First-principles data

| compound | space group | case | theory | remark | result | expt. |
|---|---|---|---|---|---|---|
| CoCu₄Pd | Pmmm | - | EAM (force field) | - | Voigt–Reuss–Hill shear modulus 41.76 GPa; Hill-averaged Young's modulus 113.2 GPa; Poisson's ratio νH in the Hill approximation 0.356; vL (polycrystal) 4.452 km/s; vt (polycrystal) 2.106 km/s; Debye temperature ΘD from the average sound velocity 305.4 K | - |
| FeGa2 | Fddd | - | PET-OMat-S (machine-learned potential) | - | Voigt–Reuss–Hill shear modulus 51.80 GPa; Hill-averaged Young's modulus 135.7 GPa; Poisson's ratio νH in the Hill approximation 0.310; vL (polycrystal) 4.860 km/s; vt (polycrystal) 2.550 km/s; Debye temperature ΘD from the average sound velocity 356.0 K | - |
| N₅Sc₄Y | I4/m | - | MACE-MPA-0 (machine-learned potential) | - | Voigt–Reuss–Hill shear modulus 147.1 GPa; Hill-averaged Young's modulus 345.7 GPa; elastic stiffness constant C11 365.9 GPa; elastic stiffness constant C12 79.12 GPa; elastic stiffness constant C13 88.33 GPa; elastic stiffness constant C33 352.9 GPa | - |
| FeCo3Ni4 | Immm | - | EAM (force field) | - | Voigt–Reuss–Hill shear modulus 68.63 GPa; Hill-averaged Young's modulus 181.6 GPa; Poisson's ratio νH in the Hill approximation 0.323; vL (polycrystal) 5.473 km/s; vt (polycrystal) 2.799 km/s; Debye temperature ΘD from the average sound velocity 418.8 K | - |
| CuO₈SiZn₅ | Immm | - | SevenNet-0 (machine-learned potential) | - | Voigt–Reuss–Hill shear modulus 41.84 GPa; Hill-averaged Young's modulus 114.7 GPa; Poisson's ratio νH in the Hill approximation 0.371; vL (polycrystal) 5.928 km/s; vt (polycrystal) 2.688 km/s; Debye temperature ΘD from the average sound velocity 412.7 K | - |
| B₄N₅Sb | I4̄ | in the AlB₄N₅ lattice | SevenNet-l3i5 (machine-learned potential) | - | Voigt–Reuss–Hill shear modulus 160.8 GPa; Hill-averaged Young's modulus 429.4 GPa; elastic stiffness constant C11 571.0 GPa; elastic stiffness constant C12 337.1 GPa; elastic stiffness constant C13 365.5 GPa; elastic stiffness constant C33 636.8 GPa | - |
| CdHgSe₂ | P4̄m2 | - | PBEsol+D3(BJ) | - | Voigt–Reuss–Hill shear modulus 11.71 GPa; Hill-averaged Young's modulus 33.12 GPa; elastic stiffness constant C11 88.83 GPa; elastic stiffness constant C12 46.91 GPa; elastic stiffness constant C13 60.11 GPa; elastic stiffness constant C33 70.51 GPa | - |
| Sr2LuSbO6 | C2/m | - | MACE-MPA-0 (machine-learned potential) | - | Voigt–Reuss–Hill shear modulus 75.82 GPa; Hill-averaged Young's modulus 192.1 GPa; Poisson's ratio νH in the Hill approximation 0.267; vL (polycrystal) 5.954 km/s; vt (polycrystal) 3.359 km/s; Debye temperature ΘD from the average sound velocity 461.2 K | - |
| Cu2TeI6 | R-3 | - | PET-MAD-S 1.6+D3(BJ) (machine-learned potential) | - | Voigt–Reuss–Hill shear modulus 8.11 GPa; Hill-averaged Young's modulus 20.79 GPa; elastic stiffness constant C11 35.58 GPa; elastic stiffness constant C12 14.45 GPa; elastic stiffness constant C13 7.81 GPa; elastic stiffness constant C33 20.15 GPa | - |
| Mg₂PbSe₂Te | P3m1 | - | GGA-PBEsol | - | Voigt–Reuss–Hill shear modulus 30.08 GPa; Hill-averaged Young's modulus 76.47 GPa; elastic stiffness constant C11 89.44 GPa; elastic stiffness constant C12 35.45 GPa; elastic stiffness constant C13 39.26 GPa | - |
| As₃B₄P | P4̄3m | - | MACE-MPA-0 (machine-learned potential) | - | Voigt–Reuss–Hill shear modulus 83.45 GPa; Hill-averaged Young's modulus 215.8 GPa; elastic stiffness constant C11 247.3 GPa; elastic stiffness constant C12 137.2 GPa; elastic stiffness constant C44 110.3 GPa; Poisson's ratio νH in the Hill approximation 0.293 | - |
| Ba₆GaIn₃Zn₂ | Immm | - | PET-OMat-S (machine-learned potential) | - | Voigt–Reuss–Hill shear modulus 10.30 GPa; Hill-averaged Young's modulus 26.95 GPa; Poisson's ratio νH in the Hill approximation 0.308; vL (polycrystal) 2.707 km/s; vt (polycrystal) 1.426 km/s; Debye temperature ΘD from the average sound velocity 142.0 K | - |
| Al₂Ga₂O₈Sn | C2/m | - | MACE-MPA-0 (machine-learned potential) | - | Voigt–Reuss–Hill shear modulus 71.78 GPa; Hill-averaged Young's modulus 186.2 GPa; Poisson's ratio νH in the Hill approximation 0.297; vL (polycrystal) 7.151 km/s; vt (polycrystal) 3.842 km/s; Debye temperature ΘD from the average sound velocity 564.9 K | - |
| ilmenite-type LiNbO3 | R-3 | - | MACE-MPA-0 (machine-learned potential) | - | Voigt–Reuss–Hill shear modulus 30.88 GPa; Hill-averaged Young's modulus 81.44 GPa; elastic stiffness constant C11 170.2 GPa; elastic stiffness constant C12 72.05 GPa; elastic stiffness constant C13 20.64 GPa; elastic stiffness constant C33 127.9 GPa | LiNbO3 (R3c): shear modulus 68 GPa, Young's modulus 170 GPa |
| C₃NbV₂W | R3m | - | MACE-MPA-0 (machine-learned potential) | - | Voigt–Reuss–Hill shear modulus 114.9 GPa; Hill-averaged Young's modulus 304.3 GPa; elastic stiffness constant C11 454.7 GPa; elastic stiffness constant C12 182.1 GPa; elastic stiffness constant C13 218.8 GPa; elastic stiffness constant C33 444.9 GPa | - |
| AlNa₂ScTe₄ | P2/m | - | GGA-PBEsol | - | Voigt–Reuss–Hill shear modulus 20.07 GPa; Hill-averaged Young's modulus 50.73 GPa; Poisson's ratio νH in the Hill approximation 0.264; vL (polycrystal) 3.632 km/s; vt (polycrystal) 2.057 km/s; Debye temperature ΘD from the average sound velocity 225.6 K | - |
| AsIn₂P | Imma | - | PET-OMAD-S (machine-learned potential) | - | Voigt–Reuss–Hill shear modulus 31.30 GPa; Hill-averaged Young's modulus 81.56 GPa; highest Gamma-point phonon wavenumber of the calculated cell 244.2 1/cm; ΔE relative to the P4/nmm configuration 1.273 meV atom⁻¹; Poisson's ratio νH in the Hill approximation 0.303; vL (polycrystal) 4.131 km/s | - |
| HfSn₂Ti₃ | P3m1 | - | PET-MAD-S 1.6 (machine-learned potential) | - | Voigt–Reuss–Hill shear modulus 57.40 GPa; Hill-averaged Young's modulus 147.7 GPa; highest Gamma-point phonon wavenumber of the calculated cell 260.0 1/cm; ΔE relative to the P6̄m2 configuration -37.83 meV atom⁻¹; Poisson's ratio νH in the Hill approximation 0.287; vL (polycrystal) 4.850 km/s | - |
| C₆H₁₈B₃Cl₆N₃Ge₃ | R3c | in the C₆H₁₈B₃Cl₆N₃Si₃ lattice | r2SCAN+D3(BJ) | - | Voigt–Reuss–Hill shear modulus 6.55 GPa; Hill-averaged Young's modulus 16.77 GPa; elastic stiffness constant C11 24.40 GPa; elastic stiffness constant C12 9.04 GPa; elastic stiffness constant C13 7.20 GPa | - |
| Hf3FeNi2 | P4/mmm | - | PET-OMat-S (machine-learned potential) | - | Voigt–Reuss–Hill shear modulus 43.55 GPa; Hill-averaged Young's modulus 118.9 GPa; elastic stiffness constant C11 198.6 GPa; elastic stiffness constant C12 114.6 GPa; elastic stiffness constant C13 124.7 GPa; elastic stiffness constant C33 202.5 GPa | - |
| C4H20B4I2N2O6 | P-1 | at 3 GPa | rVV10 | - | Voigt–Reuss–Hill shear modulus 10.49 GPa; Hill-averaged Young's modulus 28.24 GPa; Poisson's ratio νH in the Hill approximation 0.347 | - |
| Ba4ZnAg2Al | Cm | - | MACE-MPA-0 (machine-learned potential) | doubtful: it relaxed to a cell whose proportions differ from the given one's by over 8% | Voigt–Reuss–Hill shear modulus 8.01 GPa; Hill-averaged Young's modulus 21.02 GPa; highest Gamma-point phonon wavenumber of the calculated cell 196.5 1/cm; configurational energy relative to the ordered Pmm2 structure containing 50% unlike pairs 1.931 meV atom⁻¹; Poisson's ratio νH in the Hill approximation 0.313; vL (polycrystal) 2.462 km/s | - |
| Cl₃FMgTl₂ | Immm | - | CHGNet 0.3.0 (machine-learned potential) | - | Voigt–Reuss–Hill shear modulus 4.52 GPa; Hill-averaged Young's modulus 12.54 GPa; Poisson's ratio νH in the Hill approximation 0.388; vL (polycrystal) 2.182 km/s; vt (polycrystal) 0.935 km/s; Debye temperature ΘD from the average sound velocity 106.7 K | - |
| Cu₂S₂SeSn | Cc | - | PET-OMAD-S (machine-learned potential) | - | Voigt–Reuss–Hill shear modulus 22.56 GPa; Hill-averaged Young's modulus 61.13 GPa; Poisson's ratio νH in the Hill approximation 0.355; vL (polycrystal) 4.373 km/s; vt (polycrystal) 2.075 km/s; Debye temperature ΘD from the average sound velocity 253.8 K | - |
| Cu₃NiPt₂ | C2/m | - | PET-OMat-S (machine-learned potential) | - | Voigt–Reuss–Hill shear modulus 68.86 GPa; Hill-averaged Young's modulus 183.4 GPa; Poisson's ratio νH in the Hill approximation 0.332; vL (polycrystal) 4.484 km/s; vt (polycrystal) 2.251 km/s; Debye temperature ΘD from the average sound velocity 319.5 K | - |
| Br₂Cl₂Rb₂Zn | I4/mmm | - | SevenNet-l3i5 (machine-learned potential) | - | Voigt–Reuss–Hill shear modulus 5.25 GPa; Hill-averaged Young's modulus 14.12 GPa; elastic stiffness constant C11 25.72 GPa; elastic stiffness constant C12 9.48 GPa; elastic stiffness constant C13 9.68 GPa; elastic stiffness constant C33 26.79 GPa | - |
| HCl (hydrogen chloride) | I4mm | under 1.5 GPa | rev-vdW-DF2 | - | Voigt–Reuss–Hill shear modulus 6.17 GPa; Hill-averaged Young's modulus 16.20 GPa; enthalpy relative to the Pnma phase 40.46 meV atom⁻¹; Poisson's ratio νH in the Hill approximation 0.314 | - |
| AcBi₂Li₂Na | P3̄m1 | in the NaLi₂AcSb₂ lattice | GGA-PBEsol | - | Voigt–Reuss–Hill shear modulus 32.13 GPa; Hill-averaged Young's modulus 77.96 GPa; elastic stiffness constant C11 91.83 GPa; elastic stiffness constant C12 20.66 GPa; elastic stiffness constant C13 26.16 GPa | - |
| CoNi₆Pt | P6̄m2 | - | PET-OMat-S (machine-learned potential) | - | Voigt–Reuss–Hill shear modulus 78.41 GPa; Hill-averaged Young's modulus 208.4 GPa; elastic stiffness constant C11 330.5 GPa; elastic stiffness constant C12 151.3 GPa; elastic stiffness constant C13 129.0 GPa; elastic stiffness constant C33 349.2 GPa | - |
| CdPbP2 | P-4m2 | - | SevenNet-l3i5 (machine-learned potential) | - | Voigt–Reuss–Hill shear modulus 20.45 GPa; Hill-averaged Young's modulus 53.91 GPa; elastic stiffness constant C11 84.00 GPa; elastic stiffness constant C12 25.71 GPa; elastic stiffness constant C13 39.37 GPa; elastic stiffness constant C33 67.11 GPa | - |
| IrSb | Fm3̄m | - | PET-MAD-S 1.6 (machine-learned potential) | - | Voigt–Reuss–Hill shear modulus 33.86 GPa; Hill-averaged Young's modulus 93.44 GPa; relative energy E_rel (reference: P63/mmc structure) 456.1 meV atom⁻¹; Poisson's ratio νH in the Hill approximation 0.380; vL (polycrystal) 3.669 km/s; vt (polycrystal) 1.615 km/s | - |
| Ga₂GeRh₂ | P3̄m1 | - | MACE-MPA-0 (machine-learned potential) | - | Voigt–Reuss–Hill shear modulus 47.61 GPa; Hill-averaged Young's modulus 128.5 GPa; elastic stiffness constant C11 198.3 GPa; elastic stiffness constant C12 109.0 GPa; elastic stiffness constant C13 110.9 GPa; elastic stiffness constant C33 220.0 GPa | - |